{"formula": "Li2CaI4", "sg": "#12", "xc": "LAK", "hole effective mass mh* harmonically averaged over directions [m₀]": 0.883}